Computed values

SG4 predicts that MoRu3Ge2 (P4/mmm) has an elastic constant C33 of 401.0 GPa, an elastic constant C44 of 104.7 GPa, a Poisson's ratio (Hill average) of 0.313, a longitudinal speed of sound in a polycrystal of 6.202 km/s, a transverse speed of sound in a polycrystal of 3.238 km/s and an elastic Debye temperature of 450.5 K. HSE06 predicts that AgGaCl3Br (No. 1) (+2% axial strain in the [100] direction) has a calculated band gap of 4.65 eV. HSE06 gives MoRh (No. 123) a volume of 14.2 Å³/atom. r2SCAN gives ordered Hg0.4Zn0.6S0.4Te0.6 (No. 160) a lattice constant a of 4.259 Å, a lattice constant c of 52.35 Å, a density of 6.325 g/cm³, a mean distance to the nearest neighbour of 2.506 Å, a shortest distance from Te to its first shell of neighbours of 2.626 Å and a longest distance from Te to its first shell of neighbours of 2.806 Å. LDA gives HfTi2AlC4 (No. 47) (remark: doubtful: it includes the strain energy of another functional's geometry) an energy of formation of -0.46 eV/atom. SG4 predicts that CaAl2S4 (No. 97) has a static permittivity of 12.0. B1WC gives Ra2LaSbO6 (No. 148) (using the Ra2LaBiO6 cell parameters) a calculated smallest direct gap of 4.797 eV. PBEsol gives SrMg3Si2 (No. 224) a transverse speed of sound in a polycrystal of 2.734 km/s and an elastic Debye temperature of 309.9 K. GW (G0W0@r²SCAN) gives InVO4 (No. 88) a calculated band gap of 3.22 eV. SevenNet-0 (machine-learned potential) predicts that KLaO2 (No. 194) has an energy of formation of -2.70 eV/atom. PBEsol gives ordered Ga0.2Al0.8As0.8Sb0.2 (No. 44) (remark: doubtful) a static permittivity of 12.9. PBEsol predicts that CaCu5-type SrPt5 (+2.4% isotropic strain within the (10-10) plane) has a density of states within about 0.2 eV of the Fermi level of 0.632 states/eV per atom, an energy relative to the unstrained cell of 20.60 meV/atom and a mean in-plane stress, positive in tension of 7.322 GPa.